Compound	Space group	Case	Functional	Remark	Result
Zn5Se4Te	I-4m2, tetragonal	(100)-plane biaxial strain: -1%	HSE	-	calculated E_g 2.00 eV
HgMgS2	P3m1, trigonal	-	GGA-PBEsol	doubtful	mean high-frequency relative permittivity 6.794; isotropic average of the lattice thermal conductivity tensor at 300 K 3.820 W/m-K; κ_L perpendicular to c at 300 K 4.606 W/m-K; κ_L,c(300 K) 2.248 W/m-K; average lattice thermal conductivity of the isotopically pure crystal at 300 K 3.872 W/m-K; isotropically averaged refractive index n(λ → ∞) 2.607
In6As5N	P31m, trigonal	-	PBEsol+D3(BJ)	doubtful: it includes the strain energy of another functional's geometry	energy of mixing ΔE_mix (reference states: InN and InAs, both in space group P63mc) 40.83 meV/atom
InRbO2	R3m, rhombohedral	-	MACE-MPA-0 (machine-learned potential)	-	formation energy from the elements -1.61 eV atom⁻¹
ZnCuNi2	C2/m, monoclinic	-	PET-OMat-S (machine-learned potential)	-	formation energy from the elements -0.09 eV atom⁻¹
Al2Ca2Se5	P-3m1, trigonal	-	r2SCAN+D3(BJ)	-	volume per atom 25.6 Å^3/atom
ZnNiTi4	P4/mmm, tetragonal	-	GGA-PBEsol	-	formation energy from the elements -0.25 eV atom⁻¹
IrCoV2La	Cmcm, orthorhombic	with the lattice vectors of LaTi2CoIr	r2SCAN+rVV10	-	D(E) averaged from about 0.2 eV below to about 0.2 eV above E_F 0.789 states/eV per atom